{"compound": "AgNaBeSiSe₄", "space_group": "I4̄", "method": "DFT-PBEsol", "⟨ε∞⟩": 6.941, "n∞ (orientational average)": 2.635}
{"compound": "Te₃SeO₈", "space_group": "C2", "method": "DFT-PBEsol", "⟨ε∞⟩": 5.968, "n∞ (orientational average)": 2.443}
{"compound": "Pb₂CN₂BrCl", "space_group": "Cm", "method": "DFT-PBEsol", "⟨ε∞⟩": 5.616, "n∞ (orientational average)": 2.370}
{"compound": "SrO₃", "space_group": "Aea2", "method": "DFT-PBEsol", "⟨ε∞⟩": 3.119, "n∞ (orientational average)": 1.766}